DFT results

Formula	Space group	Case	Functional	Conduction band minimum below the vacuum level [eV]
tetragonal Sc2AlN3	I4/mmm	(001)-oriented surface, slab thickness = 13.1 Å	PW91	2.94